Computed values

P42/nmc-phase HfO2 whose cation sites are 12.5% Sm and whose O sites are 3.12% vacant, the vacancies compensating the dopant, σ = 0, single SQS configuration, Hf28Sm4O62
functional: r2SCAN
remark: the same calculation in r2SCAN+rVV10 missed its lab check; the tetragonal cell is distorted, and is tetragonal only on average; nearer to cubic than to tetragonal
energy relative to the polar orthorhombic Pca2_1 phase: -9.8 meV per formula unit

bare Cu(111) surface, reaction Ru(EtCp)2 → Ru(EtCp)* + EtCp* (Ru(EtCp)2 = bis(ethylcyclopentadienyl)ruthenium) at a full inhibitor layer of 1-octanethiol (bound by OctSH → C8H17S* + ½ H2; 6.1 per nm²), surface cell area 1.48 nm², p = 10 Pa
functional: transition-state theory on r2SCAN+rVV10
remark: not checked against measurements; from a constrained structure, not a true saddle; the final products' energy is unknown; the inhibitors move aside, over an unknown barrier; with estimated vibrations
log₁₀ of the net reaction rate per surface site (s⁻¹) at 150 °C, side reactions ignored: -145.1
log₁₀ of the net reaction rate per surface site (s⁻¹) at 250 °C, side reactions ignored: -117.5
log₁₀ of the net reaction rate per surface site (s⁻¹) at 350 °C, side reactions ignored: -98.7

Si at the Σ5 (210)[001] symmetric tilt grain boundary in fcc Rh, substituting for Rh, 6.19 solute atoms per nm²
functional: PBEsol + Landauer transport
remark: the same calculation in r2SCAN missed its lab check on pure metals' clean boundaries; the solute changed the boundary's structure; may not be converged
increase in resistance-area product over the clean boundary: 0.177 fΩ m²
resistance-area product: 0.494 fΩ m²
mean electron reflection probability: 53.7 %
G/A (Landauer): 1.086 ×10¹⁵ S/m²

amorphous 1:1:2 indium-gallium-zinc oxide, O atom (neighbours Ga at 1.92 Å (which has 5 O), Zn at 2.04 Å (4 O), Zn at 2.14 Å (4 O), In at 2.19 Å (6 O); 2.29 Å from the defect) at an O vacancy holding one H (charge +1; as H on metal; the missing O was bonded to 1 In, 1 Ga and 2 Zn; nearest metals Zn at 1.6 Å, In at 2.0 Å, Ga at 2.5 Å, Zn at 3.1 Å and Zn at 3.3 Å)
functional: r2SCAN
remark: such values missed their lab check; a learned potential made the glass; includes a lasting rearrangement of the glass
C_Q(¹⁷O): -1.87 MHz
quadrupolar asymmetry parameter η_Q: 0.27

layer-doped t-HfO2 (P42/nmc, Al cation fraction 6.25%, adjacent cation planes parallel to the polar phase's ac plane filled in succession, charge compensated by vacancies on 1.56% of the O sublattice), Hf30Al2O63 cell at its equilibrium lattice parameters
functional: LDA
remark: the same calculation in r2SCAN+rVV10 missed its lab check; the cell is held, and may deform if free; linear only in small fields
tr(ε^S)/3 (static, relative): 42.8
lowest principal static dielectric constant at constant strain: 20.9
ε_2^S (static, ε_1^S ≤ ε_2^S ≤ ε_3^S, principal values): 48.3
highest principal component of the static clamped-strain permittivity: 59.1

aqueous oxidation of the Si-Si bond of Si(OH)3-SiH3 (a cluster model of silicon) by H2O2 with H3O⁺, 1 mol dm⁻³ preassociated etchant, 3 further water molecules treated explicitly, oxidation in more than one elementary step
functional: ωB97M-V/SMD//B3LYP-D4
remark: this method missed its lab check
electronic energy of the pre-reaction complex with respect to the separated reactants: -47.7 kJ mol⁻¹
electronic energy of TS1 (Si–O bond formation and 2 H transfers) relative to the separated reactants: 21.8 kJ mol⁻¹
electronic energy change on forming the intermediate adduct from the isolated reactants: 3.0 kJ mol⁻¹
electronic energy of the second transition state relative to the separated reactants (Si-O forms, Si-Si breaks, O-O breaks and 2 H transfers): 37.6 kJ/mol
E_elec(PC) rel. to isolated reactants: -604.6 kJ mol⁻¹

CNH2 adsorbed on Al-terminated Al3Ta(110)
functional: rev-vdW-DF2
net Bader charge of the adsorbate: -1.68 e
work function change upon adsorption at one adsorbate per 1.4 nm²: -0.39 eV
highest adsorbate normal-mode frequency (harmonic approximation): 3386 1/cm

amorphous HfO2 with 6.7 OH per nm², carrying the product of O-H* + MoO2Cl2 → O-MoO2Cl* + HCl, reaction MoO2Cl* + H2 → MoHOCl(OH)*, surface cell area 1.19 nm², p = 10 Pa
functional: transition-state theory on optB88-vdW//r2SCAN+rVV10
remark: not checked against measurements; a lower path may exist; one patch of a glass that a learned potential made; with estimated vibrations
log10[k(250 °C)/s⁻¹] for the adsorbed precursor state reacting: -4.1

amorphous 2:3:1 indium-gallium-zinc oxide, nearest metal to an H on metal at interstitial H (charge -1)
functional: HSE06 ΔSCF on r2SCAN geometries
remark: not checked against measurements; a learned potential made the glass; most sites include a lasting rearrangement of the glass; most sites probably have a lower form
1σ scatter in ΔE_B(Ga 2p) over 4 sites where the atom is Ga: 0.14 eV

H-saturated Si(100)-2×1 (two H per dimer, one on each Si), band of the C-C stretch of CH bonded to two C and Ru (the higher in wavenumber of 2 such; 2 modes per cell) at the reacting site after the step Si-H* + RuCp2 → Si-Ru(C5H5)* + CpH, supercell cross-section 1.2 nm²
functional: PBEsol
remark: the product may have lower forms
intensity-weighted mean harmonic frequency: 1346 1/cm

gaseous Al(CH3)F2, 10 Pa in N2 diluent (100 Pa)
functional: unimolecular rate theory on ωB97M(2)//PBE0-D3(BJ)
remark: the same calculation in ωB97M-V missed its lab check on main-group rates
log10(k_max / s⁻¹) for total one-step unimolecular decomposition at 100 °C, with k_max an upper bound: -32.1
log10(k_max / s⁻¹) for total one-step unimolecular decomposition at 200 °C, with k_max an upper bound: -21.6
log10(k_max / s⁻¹) for total one-step unimolecular decomposition at 300 °C, with k_max an upper bound: -15.0
log10(k_max / s⁻¹) for total one-step unimolecular decomposition at 400 °C, with k_max an upper bound: -10.4
temperature giving an upper bound of 0.01 s⁻¹ on the total first-order rate constant for one-step unimolecular decomposition: 755 °C

cymene adsorbed on Ru(0001), cymene: p-cymene
functional: detailed balance with unit sticking on r2SCAN+rVV10//rev-vdW-DF2
remark: the same calculation in rev-vdW-DF2 missed its lab check on binding energies
base-10 logarithm of the desorption rate constant in s⁻¹ at 200 °C: -15.5
base-10 logarithm of the desorption rate constant in s⁻¹ at 300 °C: -9.4
base-10 logarithm of the desorption rate constant in s⁻¹ at 400 °C: -5.1

aluminum interstitial in amorphous MgSiO3, ε_F = E_g/2, referenced to the VBM
functional: r2SCAN+rVV10 on r2SCAN geometries
remark: not checked against measurements; a learned potential made the glass
ground-state charge state: 3 e

Ruddlesden-Popper-type Ba3Ti2O7, stress-free, space group Fmm2
functional: PBEsol
remark: not checked against measurements
lowest Γ-point optical phonon frequency (24-atom cell, no LO-TO splitting): 76 1/cm
highest Γ-point optical phonon frequency (24-atom cell, without LO-TO splitting): 742 1/cm

gaseous MnBr, name: manganese monobromide
functional: r2SCAN-D4//ωB97X-D3(BJ)
remark: not checked against measurements
IE_v: 7.97 eV
adiabatic ionization energy (AIE): 7.81 eV
EA_v: 1.13 eV
adiabatic electron affinity (EA_a): 1.17 eV
first VDE of the corresponding monoanion: 1.31 eV

amorphous 2:1:2 indium-gallium-zinc oxide, 14 Ga atoms, sample 4, generated by quenching, no defect introduced
functional: r2SCAN
remark: not checked against measurements; a learned potential made the glass
average initial-state chemical shift in Ga 1s binding energy for the 10 sites that are 4-fold coordinated by oxygen, referenced to the mean over all gallium sites: 0.02 eV
average initial-state chemical shift in Ga 1s binding energy for the 3 sites that are 5-fold coordinated by oxygen, referenced to the mean over all gallium sites: -0.05 eV

Ga-Zn-O in the amorphous phase (Ga:Zn at. ratio 1:2), Zn atom (bonded to 5 O; 3.98 Å from the defect) at an O vacancy holding one H (charge -1; as H on metal; the missing O was bonded to 2 Ga and 1 Zn; nearest metals Zn at 1.6 Å, Ga at 1.8 Å, Zn at 3.0 Å, Ga at 3.2 Å and Zn at 3.3 Å)
functional: LAK on r2SCAN geometries
remark: such values missed their lab check; a learned potential made the glass; metals trap two of the electrons, and in HSE06 such forms are almost never as stable as charge +1
⁶⁷Zn NMR quadrupolar coupling parameter C_Q: 17.0 MHz

4-layer stack of InSe in AbbA BccB AbbA BccB stacking, notation starts at the bottom, capitals mark anions, subject to a perpendicular field D/ε0, positive when directed upward, structure kept fixed
functional: HSE06 on r2SCAN+rVV10 geometries
remark: not checked against measurements
theoretical band gap under an applied electric field of 0 V/nm: 1.506 eV
theoretical band gap under an applied electric field of 2 V/nm: 1.226 eV

Ir(111) surface with a 1/4 ML (2×2) oxygen overlayer in fcc hollow sites, F atom (bonded to Ir of the surface; F-surface Ir 2.00 Å; one of 2 alike) of reacted NF3 (split into NO (with O from the slab, with no bond to the surface) and 3 × F (on Ir)), adsorbed at an areal density of 0.98/nm²
functional: r2SCAN+rVV10
remark: other products may be lower
vertical distance above the highest heavy atom of the adsorbate-free surface: 0.8 Å

gas-phase ion-pair formation e⁻ + VO(OMe) → VO⁺ + OCH3⁻ + e⁻
functional: r2SCAN-D4//ωB97X-D3(BJ)
remark: not checked against measurements
thermochemical threshold at 0 K: 9.88 eV

amorphous In-Ga-Zn oxide (In:Ga:Zn = 10:1:1), O atom (bonded to 3 In and 1 Zn; 3.27 Å from the defect) at an O vacancy (charge 0; the missing O was bonded to 2 In and 1 Zn; nearest metals In at 1.7 Å, In at 1.9 Å, Zn at 2.1 Å, In at 3.4 Å and In at 3.5 Å)
functional: r2SCAN
remark: not checked against measurements; a learned potential made the glass; it may ionize in a larger cell; with the core hole its sign may differ
initial-state oxygen 1s core-electron binding energy minus its mean value in the film without defects: -0.57 eV
initial-state chemical shift of the O 1s XPS binding energy from the same atom's defect-free value: -0.01 eV

CH3C(O)2CHC(CH3)O* + O* → CH3C(O)2CHC(CH2)O* + OH* on Mo(111)
functional: RPBE//rev-vdW-DF2
activation energy E_a (reference: reactants adsorbed separately): 0.47 eV

[Pd(C3H4N2)(H2O)3]²⁺ in aqueous solution, square planar, singlet, ligand bound by 1 ring N, protonated at ring N; ligand, in any protonation state: imidazole
functional: ωB97M-V/SMD//B3LYP-D4 with no outer waters
orbital energy of the HOMO: -9.631 eV
orbital energy of the possibly diffuse LUMO: -0.698 eV
gas-to-solution transfer energy (continuum solvent model): -845.0 kJ mol⁻¹
electric dipole moment μ (centre-of-mass origin): 2.49 D

quartz (silicon dioxide) (P3221), vacancy-hafnium pair (V_O–Hf_Si), charge +1, spin 1/2, about C1 symmetry, nucleus: O with 2 Si at 1.58 to 1.64 Å, 1.58 Å from the atom with the most spin
functional: DD-PBE0 on HSE06 geometries
remark: this charge is never the stable one
¹⁷O Fermi contact term: -36.9 MHz
oxygen-17 anisotropic hyperfine constant b, defined by A∥ = a + 2b: -11.8 MHz
¹⁷O nuclear quadrupole coupling e²Qq/h: -5.41 MHz
spin density integrated over the atom's Voronoi cell: 0.070 electrons

P–Se pair (neutral atoms, isolated), state: lowest found, energy reference: free atoms
functional: scalar-relativistic PBE0
remark: not checked against measurements
pair potential V(r) at r = 1.1 Å: 58.79 eV
pair potential V(r) at r = 1.2 Å: 37.32 eV
pair potential V(r) at r = 1.3 Å: 22.42 eV
pair potential V(r) at r = 1.4 Å: 12.30 eV
pair potential V(r) at r = 1.5 Å: 5.625 eV
pair potential V(r) at r = 1.6 Å: 1.346 eV

added oxygen atom in amorphous TiSi, mean value for the set of cells
functional: r2SCAN
remark: not checked against measurements; a learned potential made the glass
zero-point correction to the activation energy of permeation (from triplet O2 gas): 0.01 eV

amorphous 3:1:2 indium-gallium-zinc oxide, In atom (neighbours O at 2.18, 2.18, 2.23, 2.25, 2.25 and 2.32 Å; nearest metal Ga at 3.05 Å; 2.59 Å from the defect) at interstitial H (charge +1; as a hydroxyl; nearest metals In at 2.6 Å, In at 2.6 Å, In at 2.7 Å, In at 3.1 Å and In at 3.3 Å)
functional: r2SCAN ΔSCF
remark: not checked against measurements; a learned potential made the glass; without the cell's charged background, about 0.2 eV higher per unit of positive charge
In 3d core-level binding energy shift relative to the In average in the defect-free film: 0.37 eV

gas-phase dissociative ionization e⁻ + Zn(allyl)2 → Zn(allyl) + allyl⁺ + 2 e⁻
functional: PBE0-D3(BJ)//ωB97X-D3(BJ)
remark: not checked against measurements
thermochemical threshold at 0 K: 10.38 eV

amorphous Si3N4 with 4.3 NH2 and 4.3 NH per nm², carrying the product of N-H* + MoOF4 → N-MoOF3* + HF, reaction MoOF3* + H2 → MoHOF2* + HF, 1.16 nm² cell
functional: r2SCAN+rVV10
remark: not checked against measurements; an unconfirmed saddle; its edge-sharing tetrahedra may be unusually reactive; one patch of a glass that a learned potential made; the slab has a lower form
E_TS − E_IS, with the adsorbed state as initial state (IS): 1.49 eV
ΔE_TS (vs. separated reactants): 1.41 eV

4H-silicon carbide, hydrogen-boron pair (H_i–B_C), 4H polytype, charge -1, spin 1/2, on the quasi-cubic site of C, about Cs symmetry, nucleus: Si with 1 H at 1.70 Å, 3 C at 1.87 to 1.89 Å and 1 B at 1.99 Å, 1.7 Å from the atom with the most spin
functional: HSE06
remark: this charge is never the stable one; rough, as it's sensitive to the k-mesh; the isotropic part lacks core polarization
Si-29 contact hyperfine constant: -129 MHz
²⁹Si anisotropic HFCC A_aniso (A∥ = A_iso + 2A_aniso): -4.10 MHz

CrB-type nickel monoboride
functional: PBEsol + Boltzmann transport
remark: the same calculation in r2SCAN missed its lab check
electron-phonon resistivity at 373 K along [100]: 16.7 micro-ohm cm
ρ_ph along the b axis at 373 K: 13.2 micro-ohm cm
c-axis phonon-limited resistivity at 373 K: 11.1 micro-ohm cm
average electrical resistivity over crystal directions at 373 K, phonon scattering only: 13.3 micro-ohm cm

parallel bilayer of HfS2 on H-MoTe2 midway between AbA BcA and AbA CaB stacking, bottom-up stacking notation, uppercase anions, strained into a commensurate 1×1 cell
functional: optB86b-vdW
remark: not checked against measurements; rough, as the gap is nearly or fully closed; sensitive to the choice of valence shells
relative energy vs. AbA BcA stacking: 29.02 meV per unit cell
interlayer spacing d (between the facing atomic planes): 3.327 Å